Computed values

DD-RSH-CAM predicts that Y incorporated on the Ta sublattice (Y<sub>Ta</sub>) in orthorhombic N<sub>5</sub>Ta<sub>3</sub> (space group Cmcm, orthorhombic) (at the 4c position, 6 × N at ⟨d⟩ = 2.08 Å) (remark: this charge state isn't settled) has a distance between Y and its nearest neighbor N in the -2 charge state of 2.19 angstrom and an yttrium displacement from the lattice site in the -2 charge state of 0.01 angstrom.